We ran evGW@r2SCAN on zinc-blende magnesium telluride and found that its theoretical energy band gap is 4.4 eV. Measurements on it find a band gap of 3.4 eV (zincblende, direct, low temperature). When CdI2-type silicon disulfide (P-3m1, #164) (+0.5% uniaxial strain along [11-20]) is calculated with HSE06+D3, the theoretical energy band gap is 2.2 eV. We ran LAK on V2ZrN (Cmmm) and found that its theoretical energy band gap is 0.0 eV. When CdGa4P4Se (R3m, #160) (+5.4% shear strain between [1-100] and [11-20]) is calculated with HISS+SOC, the theoretical energy band gap is 2.1 eV. We ran HSE on tantalum pentoxide (Ta2O5) (Pmmn, #59) (at 5 GPa) and found that its theoretical energy band gap is 3.7 eV. In experiments on Ta2O5 (phase not stated) at ambient pressure, the band gap is 4.2 eV (300 K). When MoVTe4 (P-6m2, #187) is calculated with HSE, the theoretical energy band gap is 0.5 eV. We ran r²SCAN on WRhO4 (Cmmm) (on the lattice of WCrO4) and found that its theoretical energy band gap is 0.0 eV. When LaRh2NiB (P4/mmm, #123) (on the lattice of ScRh2NiB) is calculated with r²SCAN, the theoretical energy band gap is 0.0 eV. When MgCdSe2 (P-4m2) is calculated with HSE, the theoretical energy band gap is 2.4 eV. When Sr2PdAl2Ga (P-6m2) is calculated with HSE, the theoretical energy band gap is 0.0 eV. We ran HSE on MgHgO2 (R-3m, #166) (at 4 GPa) and found that its theoretical energy band gap is 3.1 eV. When Hf2SnSSe5 (P3m1, #156) (+1.6% uniaxial strain along [11-20]) is calculated with RS-DDH, the theoretical energy band gap is 1.1 eV. When BeZnSe2 (Pna21, #33) (at 6 GPa) is calculated with HSE, the theoretical energy band gap is 3.9 eV. When rubidium dibromoiodide (RbIBr2) (R-3m, #166) (on the lattice of CsIBr2) is calculated with HSEsol, the theoretical energy band gap is 2.8 eV. We ran PBEsol+D3(BJ) on NaBaHgAs (F-43m, #216) and found that its theoretical energy band gap is 0.6 eV. We ran HSE on TiPtCu2 (I4/mmm) and found that its theoretical energy band gap is 0.0 eV.